Calculated properties

Crystal	Symmetry	Case	Method	Remark	Defect formation energy [eV]
orthorhombic MgZn2Te3	#36	neutral Zn vacancy (site 1 of 2), 24-atom cell, from the pure elements	SevenNet-0 (machine-learned potential)	-	1.65
orthorhombic CaMg2Pt	#62	neutral Ca-on-Pt antisite, 32-atom cell, from the pure elements	r²SCAN	-	4.45
Rh3CuAl4	Pmmm	neutral Al-on-Rh antisite (site 1 of 2), 32-atom cell, from the pure elements	vdW-DF-C09	doubtful: it includes the strain energy of another functional's geometry	2.41
monoclinic TiSnTaS6	#8	neutral Sn self-interstitial, 27-atom cell, from the pure elements	r²SCAN-L	doubtful: it includes the strain energy of another functional's geometry	1.37
tetragonal BaMg2Ag4	#139	neutral Ba vacancy, 28-atom cell, from the pure elements	r²SCAN+D3(BJ)	-	2.80
cubic MgCe	#221	neutral Mg-on-Ce antisite, 32-atom cell, Ce-rich	PET-OMat-S (machine-learned potential)	-	-0.05
tetragonal CaAgZnSi2	#119	neutral Si-on-Zn antisite, 25-atom cell, from the pure elements	r²SCAN-L	doubtful: it includes the strain energy of another functional's geometry	1.26
tetragonal V2Ir3Zn	#123	neutral Zn-on-vanadium antisite, 24-atom cell, from the pure elements	PET-OMAD-S (machine-learned potential)	-	0.80
hexagonal La2RhSi3	#191	neutral Rh vacancy, 24-atom cell, from the pure elements	r²SCAN	-	2.24
hexagonal Zr4InC2S	#187	neutral Zr-on-In antisite, 32-atom cell, from the pure elements	r²SCAN	-	1.69
monoclinic SrZrGeO5	#15	neutral Sr vacancy, 32-atom cell, from the pure elements	MACE-MPA-0 (machine-learned potential)	-	8.68
tetragonal RuPtNi2Al2	#99	neutral Al-on-Ni antisite (13-fold site), 24-atom cell, from the pure elements	AM05	doubtful: it includes the strain energy of another functional's geometry	-0.39
MnNi2Al4	R-3m	neutral Ni vacancy, 28-atom cell, from the pure elements	SevenNet-l3i5 (machine-learned potential)	-	1.89
InAlSb2	Pm	neutral Al interstitial, 48-atom cell, from the pure elements	r²SCAN+SOC	doubtful: it includes the strain energy of another functional's geometry	2.42
orthorhombic Ta3NbW2Ru2	#25	neutral Ru-on-W antisite, 32-atom cell, from the pure elements	HSE06	doubtful: it includes the strain energy of another functional's geometry	-0.66
orthorhombic Ag4Zn2Al	#65	neutral Zn vacancy, 28-atom cell, from the pure elements	r²SCAN	-	0.72